DFT results

At the r2SCAN level, intermetallic La3RuPt2In3 in P-6, no. 174 shows a theoretical density of 9.77 g cm⁻³, an E_compound − E_competing phases of 34 meV per atom, an atomisation energy per atom of 4.94 eV per atom and an electronic density of states at the Fermi level N(E_F) of 0.66 per eV per atom. At the HSE06 level, Mn12Ge11O36C in P1, no. 1 shows a theoretical density of 4.79 g cm⁻³ and an E_compound − E_competing phases of 37 meV per atom. At the r2SCAN level, Sc7Zr11HgB34Bi in P3m1, no. 156 shows a theoretical density of 5.87 g cm⁻³, an E_compound − E_competing phases of 31 meV per atom and an electronic density of states at the Fermi level N(E_F) of 0.22 per eV per atom. According to r2SCAN, Zr2Sc4YCsN8 in R-3m, no. 166 has a theoretical density of 5.41 g cm⁻³, an E_compound − E_competing phases of 51 meV per atom and an atomisation energy per atom of 6.25 eV per atom. According to r2SCAN, Al2Cu2Sr3O5Se2 in I4/mmm, no. 139 has a theoretical density of 5.63 g cm⁻³, an E_compound − E_competing phases of 43 meV per atom and an atomisation energy per atom of 5.26 eV per atom. According to r2SCAN, the gadolinium protactinium oxide GdPaO4 in R-3m, no. 166 has a theoretical density of 9.43 g cm⁻³ and an atomisation energy per atom of 7.60 eV per atom. According to r2SCAN, Ta18W12TlIn5 in Pmm2 has a theoretical density of 15.40 g cm⁻³, an E_compound − E_competing phases of 28 meV per atom, an atomisation energy per atom of 7.07 eV per atom and an electronic density of states at the Fermi level N(E_F) of 0.77 per eV per atom. According to r2SCAN, Ag2O in Fd-3m has a theoretical density of 3.63 g cm⁻³, an E_compound − E_competing phases of 229 meV per atom and an atomisation energy per atom of 2.78 eV per atom. Measurements on Ag2O (Pn-3m) find a density of 7.14 g/cm³ (298 K) and a cohesive energy of 2.92 eV per atom (heats of formation).